Calculated properties

[HISS] N-decorated O vacancy near the interface of amorphous Al2O3 on amorphous In3GaZn2O8, in the amorphous In3GaZn2O8, 2.6 Å away from interface 1 (remark: one site in one model; the glass itself may hold the carrier; the defect moves or rebonds away from this site; includes a wider rearrangement of the stack; the same calculation in HSE06 missed its lab check): ε(+4/-1) − E_VBM, a-In3GaZn2O8 = 2.31 eV
[HISS] Fe on In's site near the interface of amorphous HfO2 on amorphous In3GaZn2O8, 0.7 Å into the amorphous In3GaZn2O8 from interface 2, at a site bonded to 6 O (remark: one site in one model; the glass itself may hold the carrier; includes a wider rearrangement of the stack; not converged with the cell's size): ε(+2/+1) − E_VBM, a-In3GaZn2O8 = 0.25 eV